Within DFT-r2SCAN, NdCo₂As₂ in No. 139 is found to have a modulus of rigidity (G) of 69.3 GPa, an E-modulus of 173 GPa, a Poisson's ratio of 0.25, a crystallographic density D_x of 8.29 g/cc, a bulk modulus of 114 GPa and a universal anisotropy index A^U of 0.59. Within DFT-r2SCAN, Ca₃Cu₂Ga₇ in No. 166 is found to have a modulus of rigidity (G) of 44.3 GPa, an E-modulus of 109 GPa, a Poisson's ratio of 0.23, a crystallographic density D_x of 5.52 g/cc, a bulk modulus of 68.4 GPa and a universal anisotropy index A^U of 0.06. chalcopyrite CdSiAs₂ was studied in DFT-r2SCAN, where its modulus of rigidity (G) equals 34.7 GPa, its E-modulus equals 89.1 GPa, its Poisson's ratio equals 0.28, its crystallographic density D_x equals 5.04 g/cc, its bulk modulus equals 68.3 GPa and its universal anisotropy index A^U equals 0.72. Experimentally, it has a density of 5.117 g/cm³ (chalcopyrite, X-ray). C₁₄H₁₅NO₃S in No. 4 was studied in r²SCAN+rVV10, where its modulus of rigidity (G) equals 5.1 GPa, its E-modulus equals 13.4 GPa, its Poisson's ratio equals 0.31, its crystallographic density D_x equals 1.41 g/cc, its bulk modulus equals 11.1 GPa and its universal anisotropy index A^U equals 0.73. Within r²SCAN+rVV10, C₁₀H₁₄CuN₄O₁₂ in No. 2 is found to have a modulus of rigidity (G) of 10.0 GPa, an E-modulus of 26.5 GPa, a Poisson's ratio of 0.33, a crystallographic density D_x of 2.01 g/cc, a bulk modulus of 18.1 GPa and a universal anisotropy index A^U of 7.4. Within DFT-r2SCAN, Mg₂CrRh₅B₂ in No. 127 is found to have a modulus of rigidity (G) of 91.0 GPa, an E-modulus of 235 GPa, a Poisson's ratio of 0.29, a crystallographic density D_x of 8.26 g/cc, a bulk modulus of 184 GPa and a universal anisotropy index A^U of 0.19. Mn₄ZnInC₂ in No. 187 was studied in DFT-r2SCAN, where its modulus of rigidity (G) equals 94.9 GPa, its E-modulus equals 232 GPa, its Poisson's ratio equals 0.22, its crystallographic density D_x equals 7.21 g/cc, its bulk modulus equals 140 GPa and its universal anisotropy index A^U equals 0.02. Within DFT-r2SCAN, ScZrMnNi₃ in No. 160 is found to have a modulus of rigidity (G) of 76.9 GPa, an E-modulus of 195 GPa, a Poisson's ratio of 0.27, a crystallographic density D_x of 7.13 g/cc, a bulk modulus of 142 GPa and a universal anisotropy index A^U of 0.30. Y₂HfN₃ in No. 71 was studied in DFT-r2SCAN, where its modulus of rigidity (G) equals 152 GPa, its E-modulus equals 364 GPa, its Poisson's ratio equals 0.20, its crystallographic density D_x equals 8.22 g/cc, its bulk modulus equals 203 GPa and its universal anisotropy index A^U equals 0.02. Within DFT-r2SCAN, WFe₂Pt₉ in No. 123 is found to have a modulus of rigidity (G) of 100 GPa, an E-modulus of 266 GPa, a Poisson's ratio of 0.33, a crystallographic density D_x of 19.1 g/cc, a bulk modulus of 256 GPa and a universal anisotropy index A^U of 0.40. Within DFT-r2SCAN, Ba₃CaF₈ in No. 139 is found to have a modulus of rigidity (G) of 27.5 GPa, an E-modulus of 72.3 GPa, a Poisson's ratio of 0.32, a crystallographic density D_x of 4.62 g/cc, a bulk modulus of 66.1 GPa and a universal anisotropy index A^U of 0.03. MgV4O10·4H2O in P-1 was studied in r²SCAN+U, where its modulus of rigidity (G) equals 21.8 GPa, its E-modulus equals 56.0 GPa, its Poisson's ratio equals 0.29, its crystallographic density D_x equals 2.61 g/cc, its bulk modulus equals 36.7 GPa and its universal anisotropy index A^U equals 2.2. Within DFT-r2SCAN, ThRh in No. 63 is found to have a modulus of rigidity (G) of 22.1 GPa, an E-modulus of 62.5 GPa, a Poisson's ratio of 0.41, a crystallographic density D_x of 12 g/cc, a bulk modulus of 114 GPa and a universal anisotropy index A^U of 3.2. Sc₅GeS₄ in No. 87 was studied in DFT-r2SCAN, where its modulus of rigidity (G) equals 63.2 GPa, its E-modulus equals 156 GPa, its Poisson's ratio equals 0.24, its crystallographic density D_x equals 3.85 g/cc, its bulk modulus equals 98.4 GPa and its universal anisotropy index A^U equals 0.68. Sr₂ZnSbAs in No. 11 was studied in r²SCAN+rVV10, where its modulus of rigidity (G) equals 18.4 GPa, its E-modulus equals 47.1 GPa, its Poisson's ratio equals 0.28, its crystallographic density D_x equals 4.74 g/cc, its bulk modulus equals 34.4 GPa and its universal anisotropy index A^U equals 2.0. NiTi₂(PO₄)₃ in No. 167 was studied in r²SCAN+U, where its modulus of rigidity (G) equals 63.6 GPa, its E-modulus equals 167 GPa, its Poisson's ratio equals 0.31, its crystallographic density D_x equals 3.35 g/cc, its bulk modulus equals 145 GPa and its universal anisotropy index A^U equals 0.08.